Calculated properties

Task: estimate the HSE06 result for AgInTeSe (Pc, no. 7).
Answer: mixing energy relative to AgInSe₂ and AgInTe₂ in the Pna21 structure 9.052 meV per atom

Q: What does HSE03 give for LaY₂RhPd₂Sn₃(010) surface (Amm2, no. 38) (6.5 Å slab)?
A: The work function φ is 3.2 eV.

Task: estimate the MS0 result for Ru₃CoAl₄ (P4/mmm, no. 123).
Answer: DOS within ~0.4 eV of EF 0.623 states/eV per atom

Task: estimate the MVS result for Mo substituting for V (6-fold site) in NbV2 (P63/mmc) (4.17% Mo).
Answer: DOS within ~0.4 eV of EF 0.909 states/eV per atom

Task: estimate the PBEsol result for neutral Vac_Pt in PtCu₂Al₂ (P3m1, no. 156) (periodic cell with 30 atoms).
Answer: DOS within ~0.4 eV of EF 0.362 states/eV per atom

Task: estimate the HSE06 result for Pt₂Al₃ (P3̄m1, no. 164).
Answer: DOS within ~0.4 eV of EF 0.153 states/eV per atom

Q: What does r²SCAN give for CoPtNi3Al3 (P4mm)?
A: The DOS within ~0.2 eV of EF is 0.536 states/eV per atom.

Q: What does PET-MAD-S 1.6 (machine-learned potential) give for TiNb₂C (Pmn2₁, no. 31)?
A: The G_VRH is 74.34 GPa, the Young's modulus E in the Hill approximation is 193.4 GPa, the highest Gamma-point phonon wavenumber of the calculated cell is 689.7 1/cm, the mixing energy relative to Nb₃C and Ti₃C in the Pmmn structure is 1.219 meV per atom, the isotropic Poisson ratio (VRH) is 0.301 and the aggregate compressional wave velocity VP is 6.148 km/s.

Task: estimate the HISS result for Ag₆Cu(112̄0) surface (R3̄m, no. 166) (5.7 Å slab) (remark: doubtful: it includes the strain energy of another functional's geometry).
Answer: surface formation energy 1.0 J/m²

Task: estimate the AM05 result for Mg₂Ga(101̄0) surface (R32, no. 155) (9.2 Å slab) (remark: doubtful: it includes the strain energy of another functional's geometry).
Answer: surface formation energy 0.8 J/m²

Q: What does rigid-ion Morse (force field) give for BaSr3Sn2O8 (Amm2)?
A: The Debye temperature from elastic constants is 404.1 K.

Q: What does sX-LDA give for SrPb₂Te₃(112̄0) surface (P3̄m1, no. 164) (11.5 Å slab)?
A: The calculated min. direct gap is 1.072 eV.

Task: estimate the r2SCAN+rVV10 result for MnNi₄Ge(100) surface (C2/m, no. 12) (15.0 Å slab) (remark: doubtful: it includes the strain energy of another functional's geometry).
Answer: surface formation energy 2.6 J/m²

Task: estimate the HISS result for MgHfBi (I4/mmm, no. 139).
Answer: B0 68 GPa

Task: estimate the PBEsol result for SrNi₂Si(100) surface (Pmmn, no. 59) (6.0 Å slab).
Answer: surface formation energy 1.4 J/m²

Q: What does r²SCAN give for V₂CuGa(010) surface (P2₁/m, no. 11) (6.2 Å slab)?
A: The DOS within ~0.2 eV of EF is 0.751 states/eV per atom.

Task: estimate the PBEsol result for Mo_Sr in antiferrodistortive SrTiO₃ (1-in-8 replacement) (remark: doubtful: the moment doesn't fit the electron count, so bands are partly filled on this k-mesh).
Answer: total spin magnetic moment of the cell 3.299 μ_B and highest spin moment of any atom 1.758 μ_B

Task: estimate the r²SCAN result for neutral Sr_K in K₂SrCr₂O₈ (R3̄m, no. 166) (periodic cell with 26 atoms) (remark: doubtful: the cell's symmetry or starting geometry may have kept it from a lower structure).
Answer: average displacement of first-nearest-neighbor atoms away from the defect site -0.076 Å and maximum host-atom displacement Δr_max 0.175 Å

Task: estimate the LDA result for RhCo₂Ni₃Al₆ (P4mm, no. 99).
Answer: DOS within ~0.4 eV of EF 0.464 states/eV per atom and highest spin moment of any atom 0.004 μ_B

Task: estimate the r2SCAN+rVV10 result for the (001) surface of BaNiGe (Cmce) (3.9 Å film).
Answer: VBM depth below vacuum 4.3 eV

Q: What does PBEsol give for a neutral Ga vacancy in MnAu2Ga (Fm-3m) (32-atom cell)?
A: The DOS within ~0.4 eV of EF is 0.434 states/eV per atom, the spin polarization around the Fermi energy is -19.36 %, the total spin magnetic moment of the cell is 31.74 μ_B and the highest spin moment of any atom is 3.991 μ_B.

Task: estimate the r²SCAN result for a neutral Sr vacancy in SrMg5 (P4/mmm) (54-atom cell).
Answer: DOS within ~0.4 eV of EF 0.483 states/eV per atom

Q: What does PBEsol give for Sn_Sb (site 1 of 3) in ordered AlAs₀.₅Sb₀.₅ (Cm, no. 8) (1-in-8 replacement)?
A: The ΔE_sub is 0.4 eV.

Q: What does r²SCAN give for Ba₄PbAt₄ (C2/m, no. 12)?
A: The formation enthalpy is -1.7 eV/atom.

Task: estimate the MACE-MPA-0 (machine-learned potential) result for LaBi₂Sn₃O₆Br₃ (Cm, no. 8).
Answer: volume 21 Å^3/atom

Q: What does HSE06 give for a neutral Ag vacancy (15-fold site) in Ag4Zn3 (Cmmm) (28-atom cell, Zn-rich) (remark: doubtful: it includes the strain energy of another functional's geometry)?
A: The defect formation enthalpy ΔHf is 0.8 eV.

Q: What does r²SCAN give for the (010) surface of Sr2InReO6 (P21/c) (8.6 Å film)?
A: The electron affinity χ is 3.8 eV.

Q: What does LDA give for the (010) surface of Ag2SiSeTe2 (Cmc21) (3.7 Å film) (remark: doubtful: it includes the strain energy of another functional's geometry)?
A: The surface formation energy is 0.3 J/m².

Task: estimate the PBEsol result for Ta₂Nb₂As₃P₅ (P1, no. 1).
Answer: B0 159 GPa

Task: estimate the PET-OMAD-S (machine-learned potential) result for In₃GaAl₃N₇ (Cm, no. 8).
Answer: B0 162 GPa

Q: What does PET-MAD-S 1.6 (machine-learned potential) give for Cs₂K₂Mg₄SbAs₃ (I4mm, no. 107)?
A: The B0 is 21 GPa.

Task: estimate the HSE06 result for Sr₆MgAg(100) surface (I4/mmm, no. 139) (11.4 Å slab) (remark: doubtful: it includes the strain energy of another functional's geometry).
Answer: surface formation energy 0.4 J/m²